DFT results

reaction Pt(CH3)2(CO)2* → Pt(CH2)(CH3)(CO)2* + H* on Si-terminated PtSi(011) (axes b < a < c) precovered with 3.8 N(CH3)2 per nm², slab area 1.58 × 10⁻¹⁴ cm² per cell by harmonic transition-state theory on rev-vdW-DF2 (remark: this method missed its lab check on clean surfaces' barriers; may be too fast, as any rise to the separated fragments isn't counted) => log10 of the rate constant of the forward reaction in s⁻¹ at 200 °C 0.8, log10 of the rate constant of the forward reaction in s⁻¹ at 300 °C 3.0, log10 of the rate constant of the forward reaction in s⁻¹ at 400 °C 4.5, log10 of the reactive sticking coefficient at 300 °C, neglecting site blocking by the layer -10.5
chd* → cyclo[CH₂CHCHCHCHCH]* + H* over molybdenum (110) precovered with 8.0 chlorine atoms per nm², 1.12 nm² cell, chd: 1,3-cyclohexadiene by harmonic transition-state theory on r2SCAN+rVV10//rev-vdW-DF2 (remark: the same calculation in rev-vdW-DF2 missed its lab check on clean surfaces' barriers; the barrier may be too low, as DFT didn't follow the whole path; may be too fast, as any rise to the separated fragments isn't counted) => log10 of the rate constant of the forward reaction in s⁻¹ at 200 °C 0.0, log10 of the rate constant of the forward reaction in s⁻¹ at 300 °C 2.1, log10 of the rate constant of the forward reaction in s⁻¹ at 400 °C 3.6, log10 of the reactive sticking coefficient at 300 °C, neglecting site blocking by the layer -10.3
dissociation of adsorbed COOH into CO₂* and H* on Al-terminated NiAl(100) by harmonic transition-state theory on optB88-vdW//rev-vdW-DF2 (remark: the same calculation in rev-vdW-DF2 missed its lab check on barriers) => log10 of the rate constant of the forward reaction in s⁻¹ at 200 °C 6.2, log10 of the rate constant of the forward reaction in s⁻¹ at 300 °C 7.3, log10 of the rate constant of the forward reaction in s⁻¹ at 400 °C 8.1, log10(k_rev/s⁻¹) at 300 °C, per site at unit coverages -3.4
surface step MeCp* + O* → cyclo[C(CH₂)CHCHCHCH]* + OH* on Rh(100) by harmonic transition-state theory on RPBE//rev-vdW-DF2 => log10 k_fwd (s⁻¹ per site, unit coverages) at 200 °C 4.2, log10 k_fwd (s⁻¹ per site, unit coverages) at 300 °C 5.5, log10 k_fwd (s⁻¹ per site, unit coverages) at 400 °C 6.5, log10(k_rev/s⁻¹) at 300 °C, per site at unit coverages 3.3
the reaction H2O* → OH* + H* on Ru(10-15) precovered with 2.2 tmm per nm², 1.35 nm² cell, tmm: trimethylenemethane by harmonic transition-state theory on r2SCAN+rVV10//rev-vdW-DF2 (remark: the same calculation in rev-vdW-DF2 missed its lab check on clean surfaces' barriers; the layer rearranges into a lower form than its reference; the layer has a lower arrangement that the search missed; counts from the reactant's rearranged layer; the search may have missed a lower arrangement of the layer) => log10 of the rate constant of the forward reaction in s⁻¹ at 200 °C 7.3, log10 of the rate constant of the forward reaction in s⁻¹ at 300 °C 8.2, log10 of the rate constant of the forward reaction in s⁻¹ at 400 °C 8.9
reaction IrCp(CO)2* → Ir(cyclo[CCHCHCHCH])(CO)2* + H* on Ir(111) precovered with 5.6 NH per nm², slab area 1.61 × 10⁻¹⁴ cm² per cell by harmonic transition-state theory on RPBE//rev-vdW-DF2 (remark: the layer rearranges into a lower form than its reference; the layer has a lower arrangement that the search missed; counts from the reactant's rearranged layer; the top may be too high, as its layer is in a higher form than the reactant's; the search may have missed a lower arrangement of the layer; may be too fast, as any rise to the separated fragments isn't counted) => log10 of the rate constant of the forward reaction in s⁻¹ at 200 °C -2.7, log10 of the rate constant of the forward reaction in s⁻¹ at 300 °C 0.0, log10 of the rate constant of the forward reaction in s⁻¹ at 400 °C 1.9
O transfer to the surface (RuO₄* → RuO₃* + O*) on the Al-terminated RuAl(100) slab with a preadsorbed H layer of 16.7 atoms nm⁻², slab area 1.07 × 10⁻¹⁴ cm² per cell by harmonic transition-state theory on RPBE//rev-vdW-DF2 (remark: the surface itself rearranges; the layer rearranges into a higher form than its reference, and a lower one may exist; the saddle has no imaginary mode on a rigid slab; may be too fast, as any rise to the separated fragments isn't counted) => log10 of the rate constant of the forward reaction in s⁻¹ at 200 °C 4.2, log10 of the rate constant of the forward reaction in s⁻¹ at 300 °C 5.8, log10 of the rate constant of the forward reaction in s⁻¹ at 400 °C 6.9
reaction Si₂Cl₆* → SiCl₂SiCl₃* + Cl* on Si-terminated tetragonal MoSi₂(112) precovered with 2.4 (CH₃)₃CN per nm², slab area 1.65 × 10⁻¹⁴ cm² per cell by harmonic transition-state theory on RPBE//rev-vdW-DF2 (remark: the barrier may be too low, as DFT didn't follow the whole path; may be too fast, as any rise to the separated fragments isn't counted; the reactant is unbound in this method, so this means little) => log10 of the rate constant of the forward reaction in s⁻¹ at 200 °C 4.5, log10 of the rate constant of the forward reaction in s⁻¹ at 300 °C 6.0, log10 of the rate constant of the forward reaction in s⁻¹ at 400 °C 7.1